According to HSE06 on r2SCAN+rVV10 geometries, wurtzite-structure GaN containing 8.33 at.% magnesium and 8.33 at.% titanium relative to total cations (zero stress, single Ga40Mg4Ti4N48 SQS, homogeneous polarization switching via the nonpolar h-BN-like phase) has a calculated band-gap energy (at the transition state) of 2.72 eV.

According to HSE06 ΔSCF on r2SCAN+rVV10 geometries, a C atom (bonded to 3 H and Al; one of 2 alike) of intact adsorbed AlMe2(OiPr) on non-crystalline SiO2 carrying 4.1 OH per nm² of surface (areal coverage of 0.69 per square nanometer) (remark: not checked against measurements; one small patch, and a learned potential made the glass; the surface is metastable, as it has a lower form; at best metastable, as a reacted form is lower) has a C 1s core-level shift with respect to C bound to 3 H and Al in gaseous dimethylaluminum isopropoxide of -0.64 eV.

According to r2SCAN meta-GGA, MoNiP2 (P63/mmc) (r2SCAN structure) has a specific Sharvin conductance, (0001) plane of 0.356 ×10¹⁵ S/m², a specific Sharvin conductance, (10-10) plane of 0.354 ×10¹⁵ S/m², a specific Sharvin conductance, (11-20) plane of 0.346 ×10¹⁵ S/m² and a specific Sharvin conductance, (10-11) plane of 0.358 ×10¹⁵ S/m².

According to r2SCAN meta-GGA, arsenic incorporated on the magnesium sublattice in MgO has a m_loc(As), q = 0, PAW-sphere projection of 0.40 μ_B and a m_loc(As), q = -2, PAW-sphere projection of 0.34 μ_B.

At the ωB97M-V//r2SCAN+rVV10 level, the reaction Ga(Me2amd)* + F* + H(Me2amd)(g) → Ga(Me2amd)2* + HF(g) (Me2amd = N,N'-dimethylacetamidinate) at a top Ga atom (originally bonded to 5 F) on GaF3(01-12) at its fivefold site (2.01 nm² slab cell) (remark: not checked against measurements; a state may be metastable) shows a reaction energy of the ligand's uptake of 0.70 eV.

According to RPBE//r2SCAN+rVV10, the etch step F2(g) → F (on a further Si) + F (on a further Si and its neighbour Si), with the surface's Si-Si parted (the first reaction of F2 near the C-Si dimer bond of (*Si)2(*SiF)CF; C in place of the reacting Si atom) on F-terminated Si(100)-(2×1) (one F per dimer atom) (A_cell = 1.18 nm²) (remark: r2SCAN+rVV10 missed its lab check on barriers; another bond may react more easily) has an activation energy from the adsorbed state of 0.05 eV, a ΔETS vs. isolated reactants of 0.22 eV, a backward activation energy Ea,b of 5.30 eV and an overall energy barrier (largest rise from any state to a later one) of 0.22 eV.

According to ωB97X-D3(BJ), gaseous ScCl (name: scandium monochloride) (remark: a ground state's spin is unsure) has an interatomic distance d(Sc-Cl) of 2.260 Å.

According to RPBE, interstitial O at the Σ5 (310)[001] symmetric tilt grain boundary in CsCl-type IrAl (one solute atom per 0.85 nm²) (remark: not checked against measurements) has an E_seg at the most stable site, relative to a bulk IrAl interstitial site (negative = bound) of -2.85 eV.

According to rev-vdW-DF2, the reaction Cu(hfac)2* → Cu(CF3C(O)CC(CF3)O)(hfac)* + H* on Al-terminated θ-CuAl2(001) precovered with 15.9 Al per nm² (1.83 nm² cell, hfac: hexafluoroacetylacetonate) (remark: this method missed its lab check on clean surfaces' barriers; only an estimate, as no saddle converged; it binds differently on the clean surface) has a difference in gas-referenced transition-state energy between the covered and clean surfaces (covered − clean) of 1.67 eV.

At the HISS level, an O vacancy with added 2 F near the interface of SiO2 on the polar faces of 4H-SiC (0.9 Å into the amorphous SiO2 from interface 1, the Si face, (0001), of 4H-SiC against SiO2) (remark: one site in one model; not checked against measurements) shows a binding energy of 2 F relative to free atoms (positive = bound), in charge state 0 before and after of 9.50 eV, a binding energy (positive if bound) relative to 2 free F atoms (Fermi level at the VBM of 4H-SiC) of 8.15 eV, a binding energy (positive if bound) relative to 2 free F atoms (Fermi level at mid-gap of 4H-SiC) of 9.50 eV and a binding energy (positive if bound) relative to 2 free F atoms (Fermi level at the CBM of 4H-SiC) of 9.50 eV.

According to r2SCAN meta-GGA, a Ga atom (bonded to 5 O; 3.77 Å from the defect) at an O vacancy (charge +2; the missing O was bonded to 1 Ga and 2 Zn; nearest metals Zn at 2.3 Å, Zn at 3.0 Å, Ga at 3.4 Å, Zn at 3.5 Å and Ga at 3.6 Å) in amorphous InGaZnO4 (a-InGaZnO4) (remark: not checked against measurements; a learned potential made the glass; includes a lasting rearrangement of the glass; without the cell's charged background, about 0.2 eV higher per unit of positive charge; with the core hole its sign may differ) has a Ga 1s binding energy shift without final-state effects, relative to the Ga average in the defect-free film of 0.23 eV and an initial-state chemical shift of the Ga 1s XPS binding energy from the same atom's defect-free value of 0.11 eV.

At the r2SCAN meta-GGA level, S trapped at a vacancy of Si in TiSi2 (Fddd) (remark: not checked against measurements) shows a log10 of the vacancy concentration per host atom required to trap 50% of the S at 100 °C of -66.8, a log10 of the vacancy concentration per host atom required to trap 50% of the S at 400 °C of -37.1 and a log10 of the vacancy concentration per host atom required to trap 50% of the S at 800 °C of -23.3.

At the RPA on r2SCAN's orbitals level, an interstitial Li in porous organosilicate glass (SiCOH) (methyl:Si ratio 2:3) (+1 charge state, average over supercells) (remark: not checked against measurements; the glass is a bond-switching model; from 1 of 3 cells) shows a ΔEm relative to r2SCAN for migration 10 Å from the lowest site of 0.02 eV.

At the r2SCAN with semicore states level, an In atom (bonded to 6 O at 2.07 to 2.55 Å) in amorphous In-Ga-Zn oxide (In:Ga:Zn = 3:1:2) (defect-free, quenched sample 1) (remark: such values missed their lab check, which had only other elements; a learned potential made the glass) shows a QCC C_Q for In-115 of -356 MHz.

At the PBE0-D3(BJ)/SMD//B3LYP-D4 level, the aqueous cleavage of the Si-F bond of Si(OH)3-F by water (helped by H3PO4) (3 further explicit waters, etchant at 1 mol/L, associative path) (remark: this method missed its lab check; the change with temperature is unreliable) shows a log10 of the Eyring rate constant per bond (s⁻¹) at 80 °C and 1 M etchant of 0.5 and a log10 of the Eyring rate constant per bond (s⁻¹) at 160 °C and 1 M etchant of 0.7.

According to rev-vdW-DF2//r2SCAN+rVV10, the reaction [C2H5O]* + Ru(EtCp)(dmpd) → dmpd* + [C2H5O]Ru(EtCp) (Ru(EtCp)(dmpd) = (2,4-dimethylpentadienyl)(ethylcyclopentadienyl)ruthenium) at a full inhibitor layer of ethanol (bound by EtOH → C2H5O* + ½ H2; 6.7 per nm²) on bare TiN(100) (1.78 nm² cell) (remark: not checked against measurements; from a constrained structure, not a true saddle; its electronic state is in doubt) has a saddle-point energy relative to the isolated reactants of 6.21 eV and an activation barrier from the adsorbed state of 6.69 eV.